Calculated properties

- an O vacancy near the interface of Al2O3 on Al0.25Ga0.75N(0001), 1.1 Å into the amorphous Al2O3 from interface 2, the N face, (000-1), of Al0.25Ga0.75N against Al2O3: HISS (remark: one site in one model; the glass itself may hold the carrier; the defect moves or rebonds away from this site; the same calculation in HSE06 missed its lab check) ε(0/-1) − E_VBM, Al₀.₂₅Ga₀.₇₅N 4.50 eV